compound & space group & method & TDDFT reflectance at 58.4 nm [%] & TDDFT reflectance at 30.4 nm [%] & 1/α at 58.4 nm (TDDFT) [nm] & 1/α at 30.4 nm (TDDFT) [nm] \\
\hline
cobalt silicide Co11Si28 & R-3m & DFT-r2SCAN & 17.3 & 0.38 & 17.9 & 56.7 \\
olivine iron germanium sulfide & - & DFT-r2SCAN & 13.1 & 0.26 & 15.7 & 61.7 \\
ruthenium dioxide (RuO2) & P4_2/mnm & DFT-r2SCAN & 11.7 & 1.63 & 6.4 & 12.7 \\
Re3Os4Pt & P-6m2 & DFT-r2SCAN & 42.1 & 1.12 & 3.6 & 21.6 \\
lithium aluminum silicide LiAl3Si6 & Pmma & DFT-r2SCAN & 4.1 & 0.14 & 123.3 & 314.7 \\
vanadium sulfide VS3 & Pnnm & DFT-r2SCAN & 22.2 & 0.19 & 10.7 & 79.8 \\
chalcopyrite beryllium silicon nitride & I-42d & DFT (LDA) & 42.6 & 1.15 & 6.4 & 27.9 \\
rhenium iridium boride Re6IrB3 & P6_3mc & DFT-r2SCAN & 39.5 & 0.68 & 4.3 & 30.4 \\